formula	system	functional	harmonic wavenumber of normal mode 1 of 6 in order of increasing frequency [cm^-1]	harmonic wavenumber of normal mode 2 of 6 in order of increasing frequency [cm^-1]	harmonic wavenumber of normal mode 3 of 6 in order of increasing frequency [cm^-1]	harmonic wavenumber of normal mode 4 of 6 in order of increasing frequency [cm^-1]	harmonic wavenumber of normal mode 5 of 6 in order of increasing frequency [cm^-1]	harmonic wavenumber of normal mode 6 of 6 in order of increasing frequency [cm^-1]
gaseous PtOBr2⁺	doublet, cation of: dibromooxoplatinum	ωB97X-D3(BJ)	84	123	182	306	332	928